Task: estimate the scalar-relativistic r2SCAN result for an isolated pair of neutral Ar and La atoms (lowest electronic state found, positive if the La end is positive).
Answer: dipole moment with the atoms 1.2 Å apart 3.95 D, dipole moment with the atoms 1.3 Å apart 1.41 D, dipole moment with the atoms 1.4 Å apart -0.84 D, dipole moment with the atoms 1.5 Å apart -1.00 D, dipole moment with the atoms 1.6 Å apart -0.29 D and dipole moment with the atoms 1.8 Å apart -0.01 D

Task: estimate the scalar-relativistic r2SCAN result for an isolated neutral N–Ca atom pair (lowest state found, positive when the dipole vector (− to +) points toward Ca).
Answer: dipole moment with the atoms 1.5 Å apart 6.11 D, dipole moment with the atoms 1.6 Å apart 7.11 D and dipole moment with the atoms 1.8 Å apart 8.86 D

Q: What does scalar-relativistic r2SCAN give for an isolated neutral Mo–Tl atom pair (lowest state found, positive when the dipole vector (− to +) points toward Tl)?
A: The dipole moment with the atoms 1.5 Å apart is -2.52 D, the dipole moment with the atoms 1.6 Å apart is -2.41 D, the dipole moment with the atoms 1.8 Å apart is -2.09 D, the dipole moment with the atoms 2 Å apart is -0.61 D, the dipole moment with the atoms 2.2 Å apart is -0.70 D and the dipole moment with the atoms 2.4 Å apart is -0.79 D.

Task: estimate the PBE0-D3(BJ) result for gaseous Co(mmp)3 (mmp: 1-methoxy-2-methyl-2-propoxo) (remark: a ground state's spin is unsure).
Answer: permanent dipole moment 1.72 D, HOMO eigenvalue -6.41 eV, theoretical E_LUMO − E_HOMO 4.13 eV, zero-point vibrational energy 1255.8 kJ mol⁻¹, S⦵(298 K) 761 J/(mol K) and strongest IR band position (harmonic) 1208 cm⁻¹

Task: estimate the ωB97M-V without VV10//ωB97X-D3(BJ) result for gaseous IrCp(C2Me2) (name: (2-butyne)(cyclopentadienyl)iridium).
Answer: total dipole moment 0.05 D

Task: estimate the rev-vdW-DF2 result for gaseous Ir(C7H9O2)3 (C7H9O2 has SMILES CC(=O)C1=C([O-])CCC1) (from the crystal with space group P21/c, 4 formula units per primitive cell, hypothetical packing copied from the Al analogue).
Answer: total dipole moment 0.26 D and mean Ir-O bond length 2.021 Å

Q: What does PBE0-D3(BJ) give for gaseous AsF2?
A: The permanent dipole moment is 2.23 D, the HOMO eigenvalue is -6.63 eV, the theoretical E_LUMO − E_HOMO is 3.70 eV, the zero-point vibrational energy is 9.9 kJ mol⁻¹, the S⦵(298 K) is 277 J/(mol K) and the strongest IR band position (harmonic) is 682 cm⁻¹.

Task: estimate the ωB97M-V without VV10//ωB97X-D3(BJ) result for gaseous As(OH)3 (name: trihydroxyarsine).
Answer: total dipole moment 1.87 D

Q: What does scalar-relativistic r2SCAN give for an isolated neutral H–Zr atom pair (lowest state found, positive when the dipole vector (− to +) points toward Zr)?
A: The dipole moment with the atoms 0.05 Å apart is 0.21 D, the dipole moment with the atoms 0.07 Å apart is 0.09 D, the dipole moment with the atoms 0.1 Å apart is -0.09 D, the dipole moment with the atoms 0.125 Å apart is -0.18 D, the dipole moment with the atoms 0.15 Å apart is -0.21 D and the dipole moment with the atoms 0.2 Å apart is -0.19 D.

Q: What does ωB97M-V without VV10//ωB97X-D3(BJ) give for gaseous GeBr2I2 (name: dibromodiiodogermane)?
A: The total dipole moment is 0.68 D.

Q: What does ωB97M-V without VV10//ωB97X-D3(BJ) give for gaseous AlMe2(NMe2) (name: (dimethylamido)dimethylaluminium)?
A: The total dipole moment is 0.17 D.

Q: What does scalar-relativistic r2SCAN give for an isolated neutral Ni–Pt atom pair (lowest state found, positive when the dipole vector (− to +) points toward Pt)?
A: The dipole moment with the atoms 0.35 Å apart is 0.78 D, the dipole moment with the atoms 0.4 Å apart is 2.12 D, the dipole moment with the atoms 0.45 Å apart is 2.89 D, the dipole moment with the atoms 0.5 Å apart is 3.14 D, the dipole moment with the atoms 0.6 Å apart is 1.70 D and the dipole moment with the atoms 0.7 Å apart is 1.85 D.

Task: estimate the scalar-relativistic r2SCAN result for an isolated neutral B–Y atom pair (lowest state found, positive when the dipole vector (− to +) points toward Y).
Answer: dipole moment with the atoms 0.9 Å apart 4.24 D, dipole moment with the atoms 1 Å apart 5.03 D, dipole moment with the atoms 1.1 Å apart 5.69 D, dipole moment with the atoms 1.2 Å apart 6.14 D, dipole moment with the atoms 1.3 Å apart 6.31 D and dipole moment with the atoms 1.4 Å apart 6.34 D

Task: estimate the ωB97M-V without VV10//ωB97X-D3(BJ) result for gaseous ZrCl3(NEt2) (name: trichloro(diethylamido)zirconium).
Answer: total dipole moment 4.11 D

Q: What does PBE0-D3(BJ) give for gaseous [BMe2Et]2?
A: The permanent dipole moment is 0.07 D, the HOMO eigenvalue is -8.11 eV, the theoretical E_LUMO − E_HOMO is 7.85 eV, the zero-point vibrational energy is 746.5 kJ mol⁻¹, the S⦵(298 K) is 558 J/(mol K) and the strongest IR band position (harmonic) is 1326 cm⁻¹.

Q: What does PBE0-D3(BJ) give for gaseous Hf(NMe2)4(PH3)?
A: The permanent dipole moment is 1.73 D, the HOMO eigenvalue is -5.44 eV, the theoretical E_LUMO − E_HOMO is 5.03 eV, the zero-point vibrational energy is 921.5 kJ mol⁻¹, the S⦵(298 K) is 687 J/(mol K) and the strongest IR band position (harmonic) is 990 cm⁻¹.

Q: What does PBE0-D3(BJ) give for gaseous PMe2Br?
A: The permanent dipole moment is 2.46 D, the HOMO eigenvalue is -6.90 eV, the theoretical E_LUMO − E_HOMO is 6.03 eV, the zero-point vibrational energy is 200.5 kJ mol⁻¹, the S⦵(298 K) is 335 J/(mol K) and the strongest IR band position (harmonic) is 392 cm⁻¹.

Task: estimate the ωB97M-V without VV10//ωB97X-D3(BJ) result for gaseous CHF2 (name: difluoromethyl radical).
Answer: total dipole moment 1.37 D

Q: What does PBE0-D3(BJ) give for gaseous Ti(GeH3)Cl3?
A: The permanent dipole moment is 0.11 D, the HOMO eigenvalue is -7.88 eV, the theoretical E_LUMO − E_HOMO is 4.57 eV, the zero-point vibrational energy is 71.1 kJ mol⁻¹, the S⦵(298 K) is 404 J/(mol K) and the strongest IR band position (harmonic) is 750 cm⁻¹.

Q: What does scalar-relativistic r2SCAN give for an isolated neutral Li–Xe atom pair (lowest state found, positive when the dipole vector (− to +) points toward Xe)?
A: The dipole moment with the atoms 2.4 Å apart is 4.22 D, the dipole moment with the atoms 2.6 Å apart is 3.82 D, the dipole moment with the atoms 2.8 Å apart is 3.29 D, the dipole moment with the atoms 3 Å apart is 2.72 D, the dipole moment with the atoms 3.25 Å apart is 2.00 D and the dipole moment with the atoms 3.5 Å apart is 1.36 D.

Q: What does ωB97M-V without VV10//ωB97X-D3(BJ) give for gaseous Hf(SiMe3)(OMe)3 (name: trimethoxo(trimethylsilyl)hafnium)?
A: The total dipole moment is 2.71 D.

Task: estimate the rev-vdW-DF2 result for gaseous RhC22H38N4, the monomer of Rh2(C11H19N2)4 (C11H19N2 has SMILES CC(C)(C)c1cc(C(C)(C)C)[n-]n1) (from the crystal with space group C2/c, 2 formula units per primitive cell).
Answer: total dipole moment 0.03 D and lowest harmonic frequency ω_min 4 cm⁻¹

Task: estimate the ωB97M-V without VV10//ωB97X-D3(BJ) result for gaseous Fe(allyl)2 (name: bis(allyl)iron).
Answer: total dipole moment 0.66 D

Q: What does ωB97M-V without VV10//ωB97X-D3(BJ) give for gaseous GaMe2(PH3) (name: dimethyl(phosphine)gallium)?
A: The total dipole moment is 2.75 D.